neutral Si atom interacting with a neutral K atom in vacuum, lowest-energy state found, with respect to the isolated atoms; scalar-relativistic MP2 (remark: not checked against measurements); interaction energy (1.6 Å apart): 8.458 eV; interaction energy (1.8 Å apart): 4.465 eV; interaction energy (2 Å apart): 2.348 eV; interaction energy (2.2 Å apart): 0.557 eV; interaction energy (2.4 Å apart): -0.570 eV; interaction energy (2.6 Å apart): -1.186 eV